Simulation summary

At the r2SCAN level, Rh₂VSi (No. 139) shows a shortest Rh–Si bond length of 2.61 angstrom and a shortest Rh–V bond length of 2.61 angstrom. At the r2SCAN+rVV10 level, RbK₅O₃ (No. 12) shows a shortest K–O bond length of 2.61 angstrom and a shortest Rb–O bond length of 2.71 angstrom. According to r2SCAN, SrNi4Ga6 (P-6m2) has a shortest Ni–Ga bond length of 2.42 angstrom, a shortest Ni–Ni bond length of 2.49 angstrom and a shortest Sr–Ga bond length of 3.13 angstrom. At the r2SCAN+U level, Li₄Ni₃Mn₃Te₂O₁₆ (No. 8) shows a shortest Li–O bond length of 1.77 angstrom, a shortest Mn–O bond length of 1.82 angstrom, a shortest Te–O bond length of 1.90 angstrom and a shortest Ni–O bond length of 1.96 angstrom. According to r2SCAN, La₈CoRh₂Pd (No. 10) has a shortest La–Co bond length of 2.68 angstrom, a shortest La–Rh bond length of 2.80 angstrom and a shortest La–Pd bond length of 2.93 angstrom. At the r2SCAN+rVV10 level, Co₂TaTe₆ (No. 12) shows a shortest Co–Te bond length of 2.55 angstrom and a shortest Ta–Te bond length of 2.76 angstrom. According to r2SCAN+rVV10, MgHg₃Br₈ (No. 166) has a shortest Mg–Br bond length of 2.70 angstrom and a shortest Hg–Br bond length of 2.80 angstrom. According to r2SCAN, SrYNpO₆ (No. 163) has a shortest Np–O bond length of 2.01 angstrom, a shortest Y–O bond length of 2.26 angstrom and a shortest Sr–O bond length of 2.57 angstrom. According to r2SCAN, Pr2CrO6 (C2/c) has a shortest Cr–O bond length of 1.63 angstrom and a shortest Pr–O bond length of 2.37 angstrom. At the r2SCAN level, Ni9InAl2 (P4/mmm) shows a shortest Ni–Al bond length of 2.48 angstrom, a shortest Ni–Ni bond length of 2.48 angstrom and a shortest Ni–In bond length of 2.54 angstrom. According to r2SCAN, TiPtCuAl (No. 216) has a shortest Pt–Al bond length of 2.65 angstrom, a shortest Ti–Cu bond length of 2.65 angstrom and a shortest Ti–Pt bond length of 2.65 angstrom. At the r2SCAN level, YMn₅Si₃ (No. 63) shows a shortest Mn–Si bond length of 2.37 angstrom and a shortest Y–Si bond length of 2.98 angstrom. At the r2SCAN level, VMnRuGe (No. 216) shows a shortest Mn–Ge bond length of 2.53 angstrom, a shortest V–Mn bond length of 2.53 angstrom and a shortest V–Ru bond length of 2.53 angstrom. According to r2SCAN, La₈Ge₅As (No. 82) has a shortest La–Ge bond length of 3.06 angstrom and a shortest La–As bond length of 3.08 angstrom. According to r2SCAN, Fe6Ga2B (P-62m) has a shortest Fe–B bond length of 2.12 angstrom and a shortest Fe–Ga bond length of 2.50 angstrom. At the r2SCAN level, Ba3InZr2O9 (P-3m1) shows a shortest Zr–O bond length of 2.07 angstrom, a shortest In–O bond length of 2.15 angstrom and a shortest Ba–O bond length of 2.97 angstrom. According to r2SCAN, Li₂AgRhCl₆ (No. 146) has a shortest Rh–Cl bond length of 2.35 angstrom, a shortest Li–Cl bond length of 2.50 angstrom and a shortest Ag–Cl bond length of 2.63 angstrom. At the r2SCAN level, Zr₃Cu₂In₃ (No. 189) shows a shortest Zr–Cu bond length of 2.78 angstrom and a shortest Cu–In bond length of 2.87 angstrom. At the r2SCAN+rVV10 level, C₁₁H₁₁CuNO₇ (No. 2) shows a shortest H–O bond length of 0.98 angstrom, a shortest H–C bond length of 1.08 angstrom, a shortest C–O bond length of 1.24 angstrom, a shortest N–C bond length of 1.33 angstrom, a shortest C–C bond length of 1.37 angstrom and a shortest Cu–O bond length of 1.91 angstrom. At the r2SCAN level, LaCu₂Si (No. 194) shows a shortest Cu–Si bond length of 2.43 angstrom and a shortest La–Cu bond length of 3.02 angstrom. According to r2SCAN, Ca₅Zn (No. 123) has a shortest Ca–Zn bond length of 3.20 angstrom and a shortest Ca–Ca bond length of 3.48 angstrom. At the r2SCAN+rVV10 level, Sr₅In₄Bi₅ (No. 104) shows a shortest In–Bi bond length of 2.89 angstrom and a shortest Sr–Bi bond length of 3.29 angstrom. According to r2SCAN, SrScGa (P4/nmm) has a shortest Sc–Ga bond length of 2.88 angstrom and a shortest Sr–Sc bond length of 3.41 angstrom. At the r2SCAN level, WNi₆Zn (No. 123) shows a shortest Ni–Ni bond length of 2.50 angstrom, a shortest W–Ni bond length of 2.50 angstrom and a shortest Ni–Zn bond length of 2.52 angstrom. At the r2SCAN level, Ba2In3Sn (Pmm2) shows a shortest In–In bond length of 2.78 angstrom, a shortest In–Sn bond length of 2.84 angstrom, a shortest Ba–In bond length of 3.81 angstrom and a shortest Ba–Sn bond length of 3.82 angstrom. At the r2SCAN level, CoNi₂Rh (No. 139) shows a shortest Co–Rh bond length of 2.52 angstrom and a shortest Ni–Ni bond length of 2.52 angstrom. At the r2SCAN level, Na₆Be₂O₅ (No. 136) shows a shortest Be–O bond length of 1.54 angstrom and a shortest Na–O bond length of 2.25 angstrom. According to r2SCAN+rVV10, Pb₂HgI₄ (No. 166) has a shortest Pb–I bond length of 3.23 angstrom and a shortest Hg–I bond length of 3.86 angstrom. According to r2SCAN, LiBa₂Ge₃ (No. 70) has a shortest Ge–Ge bond length of 2.51 angstrom, a shortest Li–Ge bond length of 2.62 angstrom and a shortest Ba–Ge bond length of 3.42 angstrom. According to r2SCAN, Sc₅ZrN₆ (No. 12) has a shortest Zr–N bond length of 2.24 angstrom and a shortest Sc–N bond length of 2.25 angstrom. At the r2SCAN level, YScZn₄ (No. 191) shows a shortest Zn–Zn bond length of 2.51 angstrom, a shortest Sc–Zn bond length of 2.90 angstrom and a shortest Y–Zn bond length of 3.17 angstrom. At the r2SCAN+rVV10 level, S₂ICl (No. 2) shows a shortest S–S bond length of 1.89 angstrom and a shortest I–Cl bond length of 2.57 angstrom.